Computed values

- (11-20)-oriented rhombohedral ordered GeS0.5Se0.25Te0.25 surface (No. 160), thickness t = 3.9 Å: HSE06 hybrid DFT computed smallest direct gap 1.648 eV
- monoclinic ordered Mg0.5Cd0.5Zn2P2 (No. 12): r2SCAN meta-GGA (remark: doubtful: the gap is so narrow that the bands may be inverted) mean electron effective mass 0.21 electron masses
- Hf3FeCo2 (P-3m1), neutral Hf-on-Co antisite (site 2 of 3), 36-atom cell, from the pure elements: GGA-PBEsol formation energy 2.50 eV
- monoclinic PtS4Se2SnTi (No. 8): MS-PBEl (remark: doubtful: it includes the strain energy of another functional's geometry) formation energy -0.59 eV per atom
- Al8As7Sb (Cm), neutral Al interstitial, 48-atom cell: HSE06 hybrid DFT computed widest gap near the Fermi level 1.145 eV, computed gap between filled and empty levels 0.000 eV
- MgIrAgIn (F-43m): GGA-PBEsol formation energy -0.19 eV per atom
- (11-20)-oriented rhombohedral PbSe2Sn surface (No. 166), thickness t = 8.5 Å: GGA-PBEsol ionization potential 4.48 eV
- tetragonal IrPtZnZr (No. 119): BEEF-vdW density of states within about 0.4 eV of the Fermi level 0.335 states/eV per atom
- BaSr4O5 (C2/m): GGA-PBEsol formation energy -2.75 eV per atom
- (11-20)-oriented trigonal Cu3Ni2Pt surface (No. 156), thickness t = 7.8 Å: r2SCAN meta-GGA (remark: doubtful) work function 4.56 eV
- 4Hb-tantalum(IV) selenide, P-on-Se substitution (site 1 of 2), 1 out of 24: rev-vdW-DF2 density of states within about 0.4 eV of the Fermi level 0.546 states/eV per atom
- trigonal AsGa2InSb2 (No. 156), neutral As-on-Sb antisite defect (next to 4 Ga), 24-atom host supercell: GGA-PBEsol density of states within about 0.4 eV of the Fermi level 0.100 states/eV per atom
- orthorhombic Ru5Si3 (No. 55), Sb-on-Si substitution (8-fold site), 1 out of 12: r2SCAN meta-GGA density of states within about 0.4 eV of the Fermi level 0.703 states/eV per atom
- monoclinic cobalt phosphosulphide (CoPS) (No. 14), (001) face, thickness t = 13.3 Å: HISS (remark: doubtful: it includes the strain energy of another functional's geometry) surface energy 1.24 J/m²
- monoclinic N7Nb3Ti4 (No. 12), neutral vacancy on the Ti sublattice (site 2 of 2), 42-atom host supercell: r2SCAN meta-GGA density of states within about 0.4 eV of the Fermi level 0.351 states/eV per atom
- tetragonal Rh3Si (No. 140), Al-on-Si substitution, 1 out of 8: HISS density of states within about 0.4 eV of the Fermi level 0.534 states/eV per atom
- hexagonal CuLa3S7Sn (No. 173): r2SCAN meta-GGA lattice constant a 10.34 Å, lattice constant c 6.134 Å [measured: a = 10.317 Å (hexagonal)]
- triclinic AlAsGa5P5 (No. 1), Te-on-P substitution (site 5 of 5), 1 out of 10: HSE06 hybrid DFT substitution energy 1.54 eV
- (100)-oriented tetragonal Co3Pt surface (No. 139), thickness t = 9.0 Å: HSE06 hybrid DFT (remark: doubtful: the cells may be in different spin or electronic states, so their differences needn't come from the stated change) density of states within about 0.2 eV of the Fermi level 0.249 states/eV per atom, spin polarisation near the Fermi level -10.91 %, largest spin moment on one atom 2.312 μB
- Co5Ru2, (0001)-cut slab, approx. thickness: 14 Å, orientation: {111} (parent cubic basis), substitution: Ir for outermost Ru: GGA-PBEsol density of states within about 0.2 eV of the Fermi level 1.278 states/eV per atom, spin polarisation near the Fermi level -41.54 %, largest spin moment on one atom 1.791 μB
- orthorhombic AgSr4 (No. 69): GGA-PBEsol volume 41.7 Å³ per atom
- hexagonal close-packed titanium, substitutional Sr dopant, dopant: Sr, 3.12%: optPBE-vdW density of states within about 0.4 eV of the Fermi level 1.346 states/eV per atom
- (001)-oriented orthorhombic Ni2PPd surface (No. 63), thickness t = 6.5 Å: PBEsol+DMFT computed band gap 0.00 eV
- rhombohedral Cd4Se2Te5Zn3 (No. 160), neutral vacancy on the Cd sublattice (next to 4 Te), 42-atom host supercell: PBEsol+D3(BJ) computed widest gap near the Fermi level 0.294 eV, computed gap between filled and empty levels 0.000 eV
- rhombohedral C2MgNa2O6 (No. 148), B-on-C substitution, 1 out of 8: HSE06 hybrid DFT computed widest gap near the Fermi level 4.953 eV, computed gap between filled and empty levels 1.637 eV, net spin moment of the cell 1 μB, largest spin moment on one atom 0.295 μB
- (010)-oriented orthorhombic Cd3PbSe2Te2 surface (No. 38), thickness t = 5.0 Å: HSEsol ionization potential 5.52 eV
- monoclinic Lu3O4P4YZn4 (No. 6): vdW-DF2 (remark: doubtful: it includes the strain energy of another functional's geometry) energy of mixing from LuZnPO and YZnPO in the R-3m structure 0.036 meV/atom
- monoclinic ordered CsK0.5Rb0.5TeSe2 (No. 8): PET-OMAD-S (machine-learned potential) volume 34.4 Å³ per atom
- tetragonal Ir5Ru (No. 123): GGA-PBEsol density of states within about 0.2 eV of the Fermi level 0.897 states/eV per atom
- (110)-oriented tetragonal CoCu2Ru surface (No. 123), thickness t = 3.5 Å: r2SCAN meta-GGA (remark: doubtful) work function 4.70 eV
- (110)-oriented tetragonal FePt2Zn surface (No. 123), thickness t = 3.9 Å: WC (remark: doubtful: it includes the strain energy of another functional's geometry) surface energy 2.25 J/m²
- tetragonal Mg2Pd3Pt9Sc2 (No. 139): GGA-PBEsol formation energy -0.78 eV per atom